When Be₇CdGe₇SiN₁₆ (P1, no. 1) is calculated with r2SCANh, the V/N is 9 Å3/atom. When Mo₂La₅O₁₂ (C2, no. 5) is calculated with r2SCAN+U, the V/N is 16 Å3/atom. We ran DFT (r2SCAN) on AlV₁₆Si₁₄As₁₇ (Cmm2, no. 35) and found that its V/N is 14 Å3/atom. We ran r2SCAN+rVV10 on RaB2O4 (Pbcn) and found that its V/N is 15 Å3/atom. We ran r2SCAN+rVV10 on LaCsTe₄ (P4/nbm, no. 125) and found that its V/N is 39 Å3/atom. We ran DFT (PBEsol) on AlThLa₅Ge₅ (P2₁/m, no. 11) and found that its V/N is 26 Å3/atom. When Li3Lu3Pd4Te14 (P3m1) is calculated with r2SCAN+rVV10, the V/N is 26 Å3/atom. We ran DFT (r2SCAN) on AlGa₆Zn₂Ni₉ (P1, no. 1) and found that its V/N is 12 Å3/atom.